Calculated properties

Crystal  Symmetry  System  Functional  Remark  Density of states within about 0.4 eV of the Fermi level [states/eV per atom]
face-centered cubic Mg  -  -  PBEsol  -  0.462
Ag2F  P-3m1  N substituting for F, 1 in 9  LDA  doubtful  0.193
rhombohedral Sb  -  germanium substitutional, 3.12% Ge doping  vdW-DF-cx  doubtful  0.202
Ag  -  -  LDA  doubtful: the k-mesh, or the interpolation on it, may be too coarse  0.317